{"compound": "V_O with NH added near the interface of o-Hf0.5Zr0.5O2(100) on a-Al2O3", "system": "0.0 Å into the a-Al2O3 from interface 1", "method": "HSE06", "remark": "one site in one model; a lower structure may be missing; not checked against measurements", "passivation reaction energy (negative if exothermic) exchanging atoms with N2 molecules and H2 molecules (Fermi level at mid-gap of orthorhombic Hf0.5Zr0.5O2) [eV]": 0.10, "passivation reaction energy (negative if exothermic) from NH3, releasing H2 (Fermi level at mid-gap of orthorhombic Hf0.5Zr0.5O2) [eV]": 1.22}
{"compound": "Ge dangling bond (backed by three Ge) with added NH2 near the GeO2/Ge(001) interface", "system": "at a depth of 1.4 Å in the Ge from interface 2", "method": "HSE06", "remark": "one site in one model; the site was built around H, so may be tight; a lower structure may be missing; the passivant also bonds to other atoms; its depth differs with its charge; not checked against measurements", "reaction energy for passivation exchanging atoms with gas-phase N2 and H2, Fermi level at mid-gap of Ge, exothermic negative [eV]": -1.16, "energy of the passivation reaction consuming NH3 and liberating 1/2 H2, for a Fermi level in the middle of the Ge gap (negative values exothermic) [eV]": -0.05}
{"compound": "Ge dangling bond (backed by two Ge and one Si) with added NH2 near the interface of SiO2 on relaxed Si0.25Ge0.75(001)", "system": "0.5 Å from interface 2 on the Si0.25Ge0.75 side", "method": "HISS", "remark": "one site in one model; the site was built around H, so may be tight; a lower structure may be missing; not checked against measurements", "passivation energy relative to molecular N2 and H2, EF at Si0.25Ge0.75 mid-gap, negative when exothermic [eV]": -1.39, "passivation energy ΔE_pass with NH3 as precursor and 1/2 H2 as by-product (negative = exothermic), EF at midgap of Si0.25Ge0.75 [eV]": -0.16}